r2SCAN meta-GGA run on wurtzite GaN (space group P63mc), B on Ga's site next to Mn on Ga's site, charge +2, Cs symmetry, further mode above the host's phonon bands: the only one, largest on an N with 1 Mn and 2 Ga as neighbours finished: harmonic wavenumber = 823 cm^-1
r2SCAN+rVV10 run on clean (110) surface of tungsten, surface W atom (bonded to 10 W, and to I of the adsorbate; level with the adsorbate-free surface's top heavy atom; one of 2 alike) beside intact adsorbed EtI, at a coverage of 0.88/nm² (remark: at best metastable, as a reacted form is lower) finished: smallest bonded W–W distance = 2.71 angstrom, longest W–W bond length = 3.19 angstrom, W–I bond length to the adsorbate = 2.81 angstrom
DD-RSH-CAM run on α-As2Te3 (space group C2/m, no. 12), cobalt interstitial (remark: this charge state isn't settled) finished: Co–As nearest-neighbour bond length for charge +2 = 2.63 angstrom, Co–As nearest-neighbour bond length for charge -1 = 2.55 angstrom
r2SCAN meta-GGA run on interstitial Ag in porous organosilicate glass (SiCOH) (methyl:Si ratio 2:3), q = +1, midgap Fermi level, mean over the most stable site in each supercell (remark: not checked against measurements; the glass is a bond-switching model) finished: solution energy relative to bulk Ag = 2.16 eV, solution energy with a gas-phase Ag atom as reference = -0.72 eV
r2SCAN ΔSCF run on a-InGaZnO4 (low density, 5.53 g/cc), Zn atom (neighbours O at 1.89, 2.00 and 2.00 Å; H at 1.66 Å; nearest metal Zn at 2.79 Å; 1.66 Å from the defect) at two interstitial H from a split H2 (charge 0; as one H on metal and a hydroxyl; the metals nearest to either H are Zn at 1.7 Å, Zn at 1.7 Å, Zn at 2.3 Å, Ga at 2.4 Å and Ga at 2.6 Å) (remark: not checked against measurements; a learned potential made the glass) finished: XPS chemical shift ΔE_b of the Zn 2p level relative to its mean in the defect-free film = -0.07 eV
rev-vdW-DF2 run on c-[CCCHCH2CHCCHCH]* → CCHCH2CHCCHCHC* on Pt(111) (remark: this method missed its lab check) finished: reaction barrier measured from the adsorbed reactant = 1.03 eV
r2SCAN+rVV10 run on rock salt AlN with Be on 12.5% of the cation sites and Ti on 12.5% of the cation sites, stress-free, one quasi-random Al36Be6Ti6N48 cell (remark: not checked against measurements) finished: a lattice parameter = 4.054 angstrom
r2SCAN+rVV10//rev-vdW-DF2 run on dissociation of adsorbed CH3OH into adsorbed CH2OH and H on Cl-precovered Mo(321) (7.2 Cl atoms per nm²), surface cell area 1.11 nm² (remark: not checked against measurements) finished: Δ_rE for separately adsorbed species = -0.03 eV
BEEF-vdW on rev-vdW-DF2 geometries run on clean β-Mo2N-structure W2N(001), tetragonal phase, ordered monolayer of the amine C18H39N (R-NH2 → RNH2*, R = octadecyl) (remark: this kind of calculation missed its lab check) finished: packing density with the lower energy per molecule (3.64 vs. 5.46) = 3.64 molecules/nm²
HSE06 hybrid DFT run on monoclinic HfO2 (space group P21/c), Nb on Hf's site next to Sc on Hf's site, charge +1, spin 1/2, about C1 symmetry, nucleus: O with 3 Hf at 2.05 to 2.20 Å, 2.61 Å from the atom with the most spin finished: ¹⁷O principal hyperfine coupling constant (smallest in magnitude) = -2.25 MHz, intermediate-magnitude principal value of the ¹⁷O hyperfine tensor = -2.79 MHz, ¹⁷O HFC principal value A_ii (greatest in magnitude) = -44.3 MHz, core-polarization contribution to the ¹⁷O isotropic hyperfine coupling constant = 11.7 MHz
transition-state theory on rev-vdW-DF2//r2SCAN+rVV10 run on Si(110) with a single fluorine atom chemisorbed on each first-layer silicon atom, etch step (*Si)(*SiF)SiF2 + H2O(g) → (*Si)SiF2(OH) + *SiHF (H2O breaking the Si-Si chain bond; once the site has reacted with 1 F2), 1.25 nm² surface cell (remark: r2SCAN+rVV10 missed its lab check on barriers) finished: log10 of the elementary-step rate per free surface site in s⁻¹ from the gas at p = 1 Torr and T = 25 °C = -15.7, log10 of the elementary-step rate per free surface site in s⁻¹ from the gas at p = 1 Torr and T = 250 °C = -8.2, log10 of the elementary-step rate per free surface site in s⁻¹ from the gas at p = 1 Torr and T = 600 °C = -4.1, common logarithm of the rate coefficient in s⁻¹ for crossing the barrier from the adsorbed state at 25 °C = -12.2, common logarithm of the rate coefficient in s⁻¹ for crossing the barrier from the adsorbed state at 250 °C = -2.0, common logarithm of the rate coefficient in s⁻¹ for crossing the barrier from the adsorbed state at 600 °C = 3.4
r2SCAN with a full core hole run on amorphous In-Zn-O with In:Zn = 1:5, O atom (neighbours Zn at 1.97 Å (which has 4 O), Zn at 2.04 Å (4 O), Zn at 2.11 Å (4 O), In at 2.11 Å (5 O)), quenched sample no. 2, free of defects, convolved with a 1 eV broadening function, energies calibrated on the observed peak of ZnO (remark: such values missed their lab check; a learned potential made the glass) finished: O K-edge onset energy (σ = 0.25 Mb) = 531.96 eV, O K-edge XAS centroid (528–548 eV) = 538.44 eV, X-ray absorption peak energy E_p (O K edge, 1st of 3 peaks) = 534.1 eV, energy of the 2nd of 3 peaks in the O K-edge XANES = 537.0 eV, energy of the 3rd of 3 peaks in the O K-edge XAS spectrum = 547.1 eV
RPBE//rev-vdW-DF2 run on Ru(CH2CHCHCH2)(CO)3 adsorbed on the Ru(0001) surface precovered with 7.5 × 10^14 CO/cm², surface cell area 1.59 nm² (remark: the same calculation in rev-vdW-DF2 missed its lab check on clean surfaces; a ligand is bound by another atom than usual; it binds differently on the clean surface) finished: E_ads − E_ads(clean surface), positive if weaker = 2.39 eV
r2SCAN with half a core hole run on a-InGaZnO (In:Ga:Zn = 1:1:4), O atom (neighbours Ga at 1.87 Å (which has 5 O), Zn at 2.02 Å (4 O), Ga at 2.10 Å (5 O), In at 2.25 Å (5 O)), quenched sample no. 6, free of defects, convolved with a 1 eV broadening function, energies calibrated on the observed peak of ZnO (remark: such values missed their lab check; a learned potential made the glass) finished: O K-edge onset energy (σ = 0.25 Mb) = 531.98 eV, O K-edge XAS centroid (528–548 eV) = 539.34 eV, X-ray absorption peak energy E_p (O K edge, 1st of 2 peaks) = 534.3 eV, energy of the 2nd of 2 peaks in the O K-edge XANES = 539.3 eV
ωB97M-V/SMD//B3LYP-D4 run on the aqueous cleavage of the Si-O bond of Si(OH)2-O in the ring Si(OH)2O(SiH2O)4 (a cluster model of SiO2) by F⁻ with NH4⁺, 3 further explicit waters, etchant at 1 mol/L, its parts already together, associative path (remark: this method missed its lab check) finished: Gibbs free energy of activation ΔG‡ at 25 °C for the greatest climb from the reactants or any previously reached minimum = 54.6 kJ/mol, per-bond log10 TST rate (rate in s⁻¹) for 1 M preassociated etchant at T = 25 °C = 3.2
HSE06 on r2SCAN geometries run on amorphous In-Ga-O with In:Ga = 1:5, O atom (bonded to 3 Ga at 1.89 to 2.02 Å), defect-free, melt-quenched sample 8 (remark: such values missed their lab check; a learned potential made the glass) finished: ¹⁷O quadrupolar coupling constant C_Q = 5.13 MHz
DFT (PBEsol) run on AlN:Ca,Ti (8.33 and 8.33 cat%, respectively), layered hexagonal structure with the layers fixed flat, on a wurtzite-phase (0001) template at +3% epitaxial strain, single quasirandom Al40Ca4Ti4N48 supercell (remark: not checked against measurements) finished: energy referenced to the wurtzite film = 136.3 meV per formula unit
r2SCAN+rVV10//rev-vdW-DF2 run on elementary step C2* → 2C* on the (100) facet of Ir (remark: not checked against measurements) finished: Δ_rE for separately adsorbed species = -1.40 eV
HSE06 hybrid DFT run on ordered Hf0.5Zr0.5O2 (space group Pc, no. 7), complex formed by an aluminum-on-hafnium substitution and an aluminum-on-hafnium substitution, polar orthorhombic phase, Hf and Zr in alternate (001) planes, charge -1, spin 1/2, about C1 symmetry, nucleus: O with 1 Al at 2.03 Å, 1 Hf at 2.05 Å, 1 Zr at 2.18 Å and 1 O at 2.24 Å, 2.24 Å from the atom with the most spin (remark: this charge is never the stable one) finished: ¹⁷O principal hyperfine coupling constant (smallest in magnitude) = -24.6 MHz, intermediate-magnitude principal value of the ¹⁷O hyperfine tensor = -25.5 MHz, ¹⁷O HFC principal value A_ii (greatest in magnitude) = -141 MHz, core-polarization contribution to the ¹⁷O isotropic hyperfine coupling constant = 32.9 MHz
PBEsol at r2SCAN's lattice run on CuAu-I ordered In0.5Ga0.5As, beryllium-on-gallium substitution, In and Ga in alternate (001) planes (the real alloy is mostly random), charge -1, D2d symmetry, local vibrational mode: the 2nd highest of 2 finished: harmonic vibrational frequency (64-site supercell, single k-point) = 432 cm^-1
HSE06 hybrid DFT run on C (space group Fd-3m), Mg on C's site next to Sn on C's site, charge -1, spin 1/2, about C1 symmetry, nucleus: C with 4 C at 1.51 to 1.55 Å, 2.26 Å from the atom with the most spin finished: A(¹³C) principal value (smallest in magnitude) = 28.8 MHz, ¹³C hyperfine principal value A_2 (intermediate in magnitude) = 28.8 MHz, largest-magnitude principal component of the carbon-13 HFC tensor = 34.6 MHz, core-polarization correction to the ¹³C Fermi-contact hyperfine coupling = -0.90 MHz
r2SCAN ΔSCF on HSE06 geometries run on amorphous Al2O3 on amorphous In3GaZn2O8, Al atom (bonded to 4 O at 1.72 to 1.85 Å; 2.2 Å from the defect's centre; 2.2 Å into the amorphous Al2O3 from the interface) at an O vacancy (charge +2; 2.1 Å into the amorphous Al2O3 from the interface) in a stack (remark: atoms' shifts narrowly missed their lab check; one small model of the interface; includes a wider rearrangement of the stack; atoms move off their sites; the frozen core made Al's shifts 12% off in test molecules) finished: ΔE_B(Al 2p) relative to the same atom in the defect-free system = 1.47 eV
HSE06 on r2SCAN geometries run on AlAs (space group F-43m), recoiling As atom, bonded to 4 Al, 144-atom cell at 0 K, kicked along [-0.2 -1 -0.57], 29° from pointing at a bonded neighbour, on a line that passes 1.2 Å from the Al atom 2.1 Å ahead, one trajectory after a recoil of 29.7 eV (remark: not checked against measurements) finished: total formation energy of the relaxed residual defects = 11.13 eV
r2SCAN meta-GGA run on cubic Al3Sc (space group Pm-3m, no. 221), L12 structure, tension along [100] at a constant pressure of 8 GPa, other stresses relaxed, stress and strain taken relative to the hydrostatic state finished: enthalpy per atom at 15% tensile strain relative to zero strain = 191.2 meV per atom
r2SCAN+rVV10 on rev-vdW-DF2 geometries run on Ta-terminated (0001) face of θ-TaN, ordered monolayer of the amine C8H19N (R-NH2 → RNH2*, R = octyl), 4.48 × 10¹⁴ molecules/cm², 1 per cell (remark: not checked against measurements) finished: work function of the bare surface = 5.25 eV
HSE06 on r2SCAN geometries run on amorphous In-Ga-O with In:Ga = 1:1, O atom (bonded to 4 In; 2.79 Å from the defect) at interstitial H (charge +1; as a hydroxyl; nearest metals Ga at 2.4 Å, Ga at 2.7 Å, In at 2.8 Å, In at 2.8 Å and In at 2.8 Å) (remark: such values missed their lab check; a learned potential made the glass) finished: ¹⁷O quadrupolar coupling constant C_Q = 1.33 MHz
PBE0-D3(BJ) on r2SCAN+rVV10 geometries run on non-crystalline WO3, reaction W-O + H2O → W-OH + H-O of one molecule with one W-O bond, one site picked for a low-lying product, d(W–O) = 1.84 Å, ∠W–O–W = 122°, attacked W bound to 4 O, leaving O to 2 W (remark: not checked against measurements; a learned potential made the glass; other bonds change too; its cells are open ones, with large voids; the search is unsure in glasses with a metal) finished: E(pre-reaction complex) − E(empty glass) − E(free molecule) = -0.48 eV
ωB97M-V//r2SCAN+rVV10 run on SiMe3(NMe2) adsorbed on bare zinc-blende ZnS(110), undissociated, 0.82 molecules/nm² (remark: the same calculation in r2SCAN+rVV10 missed its lab check) finished: E_ads (negative for stable adsorption) = -1.20 eV
B3LYP-D4/C-PCM with no outer waters run on [Rh(C3H4N2)(OH)(H2O)4]²⁺(aq), octahedral, singlet, ligand bound by 1 ring N, protonated at ring N; ligand, in any protonation state: imidazole finished: highest normal-mode frequency (harmonic) = 3793 cm^-1
PBE0-D3(BJ)/SMD//B3LYP-D4 run on Si-Si bond oxidation by H2O2 in water (silicon cluster model SiH2(SiH3)-SiH3), 1 further explicit water, etchant at 1 mol/L, an alternative to the lowest path found, one-step oxidation (remark: this method missed its lab check) finished: Gibbs free energy of activation ΔG‡ at 25 °C for the greatest climb from the reactants or any previously reached minimum = 136.5 kJ/mol
DFT (PBEsol) run on Ti36Si54N10 (amorphous), quenched from the melt (remark: a learned potential made the glass) finished: mass density (ρ_m) = 4.02 g/cm3
RPBE//r2SCAN+rVV10 run on α-cristobalite SiO2(101) slab with 4.9 single Si–OH groups per square nanometer of surface, reaction O-Ta(OEt)4* + H2O → O-Ta(OH)(OEt)3* + EtOH (co-reactant's ligand exchange; following O-H* + Ta(OEt)5 → O-Ta(OEt)4* + EtOH; the grafted Ta is bonded to one O and one OH of the surface), 1.63 nm² supercell (remark: not checked against measurements) finished: initial-state adsorption energy ΔE_ads (negative if energetically favourable) = -0.35 eV, E(separated products) − E(separated reactants) = -0.03 eV, energy of the separated products relative to the separated reactants for the best site identified = -0.22 eV, relative energy of the adsorbed product state before desorption (separated reactants = 0) = -0.27 eV, desorption energy of the gas-phase product = 0.24 eV